DFT results

[PBE] Hf2Pd [I4/mmm]: DOS near EF (about ±0.2 eV) = 0.604 states/eV per atom, average vF = 4.757 10⁵ m/s
[LDA (VWN)] NiAg3, film, in (111) orientation,, approximately 9 Å thick (remark: doubtful): DOS near EF (about ±0.2 eV) = 0.528 states/eV per atom
[r2SCAN] PdAuSn8 [C222], (010) facet, d_slab = 11.8 Å: DOS near EF (about ±0.2 eV) = 0.434 states/eV per atom
[PBE] elemental gallium, film, in (010) orientation,, approximately 12 Å thick: DOS near EF (about ±0.2 eV) = 0.566 states/eV per atom